{"formula": "wurtzite silicon carbide", "xc": "LDA", "total-energy difference E − E_R3m [meV atom⁻¹]": 3.39}